We ran r²SCAN on BeTiN$_{2}$ (beryllium titanium nitride) in P3m1, trigonal and found that its heat of formation is -1.43 eV atom⁻¹.
We ran r2SCAN+rVV10 on MoO$_{2}$Cl$_{2}$ in Fmm2, orthorhombic and found that its heat of formation is -1.66 eV atom⁻¹. Measurements on MoO2Cl2 (phase not stated) find a formation enthalpy of -171.4 kcal/mol (298 K).
We ran r2SCAN+U on Li$_{4}$Be$_{3}$V$_{3}$O$_{12}$Cl in P$\bar{4}$3n, cubic and found that its heat of formation is -2.57 eV atom⁻¹.
We ran r2SCAN+rVV10 on CsTcO4 in Pnma and found that its heat of formation is -1.88 eV atom⁻¹.
We ran r²SCAN on K$_{11}$Zr$_{26}$N$_{39}$ (potassium zirconium nitride) in P$\bar{1}$, triclinic and found that its heat of formation is -1.53 eV atom⁻¹.
When intermetallic Cu$_{3}$Cd$_{2}$Ga in P6$_{3}$/mmc, hexagonal is calculated with r²SCAN, the heat of formation is -0.07 eV atom⁻¹.
We ran r²SCAN on Nb2Au2Hg7Pb5S4 in P3m1 and found that its heat of formation is -0.35 eV atom⁻¹.
We ran HSE on TlBa$_{2}$NbO$_{6}$ (thallium barium niobium oxide) in Fm$\bar{3}$m, cubic and found that its heat of formation is -2.40 eV atom⁻¹.